First-principles data

CoCp(CO)2 adsorbed on Co/Si-terminated CoSi(100) precovered with 2.6 N(CH3)2 per nm², cell cross-section 1.56 nm^2 | rev-vdW-DF2 (remark: an adsorbed state may be short-lived) | net adsorbate charge (Bader partitioning of the electron density): -0.35 e | ΔWF on adsorption: -0.13 eV | upper end of the adsorbate's harmonic vibrational spectrum: 3153 cm⁻¹
SiMe4 adsorbed on 4H-SiC(0001), with one H on each top Si atom, non-dissociative adsorption, θ = 1.02 nm⁻² | r2SCAN+rVV10 | Bader net charge on the adsorbed molecule or its fragments: -0.01 e | adsorption-induced vacuum level shift: -0.02 eV
atomic Al adsorbed on Al-terminated Al3Ti(110) precovered with 5.7 Al(CH3) per nm², 1.4 nm² cell | rev-vdW-DF2 (remark: the layer rearranges into a lower form than its reference; the search may have missed a lower arrangement of the layer) | net adsorbate charge (Bader partitioning of the electron density): -0.15 e | ΔWF on adsorption: 0.05 eV | upper end of the adsorbate's harmonic vibrational spectrum: 206 cm⁻¹
SiH3SiH2SiH2 adsorbed on Ni/Si-terminated NiSi(111) precovered with 1.9 dmap per nm², 1.54 nm² cell, dmap: 1-dimethylamino-2-propoxide | rev-vdW-DF2 (remark: the layer has a lower arrangement that the search missed) | net adsorbate charge (Bader partitioning of the electron density): -0.14 e | ΔWF on adsorption: 1.07 eV | upper end of the adsorbate's harmonic vibrational spectrum: 2143 cm⁻¹
SiMe3Cl adsorbed on bare diamond(100), with symmetric dimers (2×1), non-dissociative adsorption, θ = 0.99 nm⁻² | r2SCAN+rVV10 (remark: a lower magnetic state wasn't used; at best metastable, as a reacted form is lower in r2SCAN+rVV10) | Bader net charge on the adsorbed molecule or its fragments: 0.00 e | adsorption-induced vacuum level shift: -0.60 eV
Al(C2H5)3 adsorbed on Al/Sc-terminated Al3Sc(111) precovered with 6.9 Br per nm², 1.16 nm² cell | rev-vdW-DF2 | net adsorbate charge (Bader partitioning of the electron density): -0.03 e | ΔWF on adsorption: 0.14 eV | upper end of the adsorbate's harmonic vibrational spectrum: 2991 cm⁻¹
AlH(CH₃)₂ adsorption on NiAl(110) terminated by both Al and Ni, bearing 3.0 preadsorbed ethylcyclopentadienyl ligands per nm², cell cross-section 1.64 nm^2 | rev-vdW-DF2 | net adsorbate charge (Bader partitioning of the electron density): 0.12 e | ΔWF on adsorption: 0.18 eV | upper end of the adsorbate's harmonic vibrational spectrum: 3056 cm⁻¹
ZnEt2 adsorbed on β-Si3N4(0001) with 6.0 Cl and 6.0 NH per nm², non-dissociative adsorption, θ = 0.67 nm⁻² | r2SCAN+rVV10 (remark: at best metastable, as a reacted form is lower in r2SCAN+rVV10) | Bader net charge on the adsorbed molecule or its fragments: 0.00 e | adsorption-induced vacuum level shift: 0.02 eV
C₂H₆ on a GaN(0001) slab with OH on three out of four top Ga atoms and H₂O on the others, non-dissociative adsorption, θ = 0.95 nm⁻² | r2SCAN+rVV10 (remark: the slab has an unscreened polarization field; the surface is metastable, as it has a lower form) | Bader net charge on the adsorbed molecule or its fragments: 0.00 e | adsorption-induced vacuum level shift: -0.02 eV
(CH₃)₂NNH₂ adsorbed on Mo(110) with an Cl precoverage of 8.0 nm⁻², cell cross-section 1.12 nm^2 | rev-vdW-DF2 (remark: the layer rearranges into a higher form than its reference, and a lower one may exist) | net adsorbate charge (Bader partitioning of the electron density): 0.10 e | ΔWF on adsorption: -0.55 eV | upper end of the adsorbate's harmonic vibrational spectrum: 3285 cm⁻¹
adsorbed Si₂Cl₆ on an unsupported WS₂ monolayer, non-dissociative adsorption, θ = 0.72 nm⁻² | r2SCAN+rVV10 | Bader net charge on the adsorbed molecule or its fragments: 0.00 e | adsorption-induced vacuum level shift: -0.06 eV
CH₄ on clean sphalerite-structure ZnS(110), non-dissociative adsorption, θ = 0.82 nm⁻² | r2SCAN+rVV10 | Bader net charge on the adsorbed molecule or its fragments: 0.00 e | adsorption-induced vacuum level shift: -0.17 eV
Ir(CH2CHCHCH2)Cp adsorbed on Ir(211) precovered with 7.7 O per nm², cell cross-section 1.82 nm^2 | rev-vdW-DF2 | net adsorbate charge (Bader partitioning of the electron density): 0.59 e | ΔWF on adsorption: -1.66 eV | upper end of the adsorbate's harmonic vibrational spectrum: 3168 cm⁻¹
cyclo[CH(SiI)CHCHCHCH] adsorbed on Si/Ti-terminated C54-TiSi₂(131) (axes a < b < c) | rev-vdW-DF2 | net adsorbate charge (Bader partitioning of the electron density): -1.47 e | Δφ on adsorption at 1.11 nm² per adsorbate: -0.19 eV | upper end of the adsorbate's harmonic vibrational spectrum: 3120 cm⁻¹
SiH₃SiH₂SiH₂/WSi₂(112) adsorption system (tetragonal phase, Si-terminated, 14.5 Si/nm² preadsorbed), cell cross-section 1.24 nm^2 | rev-vdW-DF2 (remark: an adsorbed state may be short-lived; the search may have missed a lower arrangement of the layer) | net adsorbate charge (Bader partitioning of the electron density): 0.03 e | ΔWF on adsorption: -0.19 eV | upper end of the adsorbate's harmonic vibrational spectrum: 2156 cm⁻¹
SiHBr* on Si-terminated HfSi(210) (cell axes b < c < a) | rev-vdW-DF2 | net adsorbate charge (Bader partitioning of the electron density): -0.70 e | Δφ on adsorption at 1.07 nm² per adsorbate: 0.21 eV | upper end of the adsorbate's harmonic vibrational spectrum: 1658 cm⁻¹